DFT results

A C atom (in C6H17HfN2O2; bonded to 3 H and C; one of 2 alike) of the adsorbed product of the step O-Hf(NEtMe)3* + H2O2 → O-Hf(NEtMe)2(OOH)* + HNEtMe (earlier: Hf(NEtMe)4 binds at O-H and loses NEtMe as HNEtMe) on OH-terminated α-cristobalite SiO<sub>2</sub>(101) bearing 4.9 single Si–OH groups per square nanometer (surface coverage 0.61 nm⁻²) was studied in r2SCAN ΔSCF on r2SCAN+rVV10 geometries (remark: not checked against measurements; the product may have lower forms), where its carbon 1s core-electron binding energy shift (ΔCEBE) from the C site with 3 H and one C as bonded neighbours in an isolated TEMAH molecule equals -0.37 eV, its initial-state part of the C 1s shift (relative to C bonded to 3 H and C in gaseous Hf(NEtMe)4) equals 0.21 eV and its final-state (screening) part of the C 1s shift (relative to C bonded to 3 H and C in gaseous Hf(NEtMe)4) equals -0.58 eV.